Computed values

AuSbO2 in R-3m, -3% biaxial strain in the (0001) plane by r2SCAN (remark: doubtful) → lattice parameter c 18.85 Å, average nearest-neighbour interatomic distance 2.101 Å
rhombohedral Ag3TaSSe3 in R3m, No. 160, -1% biaxial strain in the (11-20) plane by HSE06 → lattice parameter c 10.98 Å, mass per unit volume 5.310 g cm⁻³, average nearest-neighbour interatomic distance 2.452 Å, minimum first-shell distance around Se 2.455 Å, first-shell Se bond distance (max.) 2.656 Å, lattice strain Δd/d0 of the (11-20) planes 0.763 %
trigonal LiCaLuF6 in P3, No. 143, +1.6% uniaxial strain along [1-100] by r2SCAN → lattice parameter c 3.542 Å, mass per unit volume 5.521 g cm⁻³, average nearest-neighbour interatomic distance 2.172 Å, minimum first-shell distance around Li 2.085 Å, first-shell Li bond distance (max.) 2.296 Å
tetragonal ErAgTe2 in P-421m, No. 113, at 4 GPa by PBEsol (remark: doubtful) → lattice parameter c 4.563 Å
C16 Al2Cu, -1.2% biaxial strain in the (100) plane by r2SCAN → lattice parameter c 4.755 Å, mass per unit volume 4.592 g cm⁻³, average nearest-neighbour interatomic distance 2.487 Å, minimum first-shell distance around Cu 2.378 Å, first-shell Cu bond distance (max.) 2.548 Å, lattice strain Δd/d0 of the (100) planes 0.783 % [experiment: unstrained Al2Cu (θ, I4/mcm): density = 4.36 g/cm³; unstrained Al2Cu (θ, tetragonal, I4/mcm): a = 6.054, c = 4.894 Å]
tetragonal NaFe2Sb2 in I4/mmm, No. 139, -0.8% uniaxial strain along [100] by PBEsol → lattice parameter c 17.04 Å, mass per unit volume 6.130 g cm⁻³, average nearest-neighbour interatomic distance 2.696 Å, minimum first-shell distance around Fe 2.452 Å, first-shell Fe bond distance (max.) 2.603 Å, ⟨ε⊥⟩ 0.372 %
monoclinic C4H11NO2 in P21/c, No. 14, at 4.5 GPa by r2SCAN+D3(BJ) (remark: doubtful: two programs disagree under rVV10) → lattice parameter c 10.01 Å
tetragonal RuNiAl2 in P4/mmm, No. 123, +2% biaxial strain in the (100) plane by r2SCAN → lattice parameter c 3.072 Å, mass per unit volume 6.912 g cm⁻³, average nearest-neighbour interatomic distance 2.531 Å, minimum first-shell distance around Ni 2.531 Å, first-shell Ni bond distance (max.) 2.584 Å, lattice strain Δd/d0 of the (100) planes -1.255 %
rhombohedral Y2BiSbO6 in R3, No. 146 by r2SCAN (remark: doubtful) → lattice parameter c 15.69 Å, average nearest-neighbour interatomic distance 2.089 Å
rhombohedral Sr3Ca5Ni2S12 in R32, No. 155, -2.4% biaxial strain in the (11-20) plane by r2SCAN → lattice parameter c 13.18 Å, mass per unit volume 3.401 g cm⁻³, average nearest-neighbour interatomic distance 2.530 Å, minimum first-shell distance around Ca 2.710 Å, first-shell Ca bond distance (max.) 3.693 Å, lattice strain Δd/d0 of the (11-20) planes 2.115 %
rhombohedral Hf2GaN in R-3m, No. 166, -0.5% uniaxial strain along [11-20] by r2SCAN → lattice parameter c 20.76 Å, mass per unit volume 12.01 g cm⁻³, average nearest-neighbour interatomic distance 2.389 Å, minimum first-shell distance around N 2.231 Å, first-shell N bond distance (max.) 2.237 Å, ⟨ε⊥⟩ 0.132 %
tetragonal CrCo2PdN in P4/mmm, No. 123, +2.4% uniaxial strain along [001] by r2SCAN (remark: doubtful: two programs disagree under PBEsol) → lattice parameter c 4.029 Å, minimum first-shell distance around Cr 2.015 Å, first-shell Cr bond distance (max.) 2.015 Å
trigonal Sn2ZrSeTe5 in P3m1, No. 156 by r2SCAN+D3(BJ) (remark: doubtful) → lattice parameter c 19.92 Å
tetragonal carbon dioxide in P42/mnm, No. 136, started as P42/mnm by HSE06+D3 → lattice parameter c 4.816 Å, mass per unit volume 1.607 g cm⁻³, average nearest-neighbour interatomic distance 1.162 Å, closest interatomic contact involving carbon 1.162 Å [experiment: CO2 (solid, Pa-3): density = 1.56 g/cm³ (solid)]
hexagonal FePdS2 in P-6m2, No. 187, -1% uniaxial strain along [0001] by PBEsol (remark: doubtful) → lattice parameter c 7.196 Å, minimum first-shell distance around S 2.227 Å
tetragonal PdPtSi2 in P4mm, No. 99, +1% uniaxial strain along [100] by r2SCAN → lattice parameter c 4.942 Å, mass per unit volume 10.31 g cm⁻³, average nearest-neighbour interatomic distance 2.429 Å, minimum first-shell distance around Si 2.425 Å, first-shell Si bond distance (max.) 2.550 Å, ⟨ε⊥⟩ -0.364 %